DFT results

Within MS2, TiGe (P4/mmm, #123) is found to have a DOS within ~0.2 eV of E<sub>F</sub> of 0.512 states/eV per atom.